First-principles data

compound & case & functional & remark & ΔE relative to the m-phase film [meV per formula unit] \\
\hline
antipolar Pbca-HfO$_{2}$ with 12.5% of the host cations replaced by aluminum and 3.12% of the oxygen sites left vacant to compensate & +2% biaxial strain relative to the polar phase's (111) plane, lowest-energy orientation for this phase, one Hf$_{28}$Al$_{4}$O$_{62}$ SQS cell & HSE06 on r2SCAN+rVV10 geometries & not checked against measurements; the monoclinic phase is strongly distorted & 69.6 \\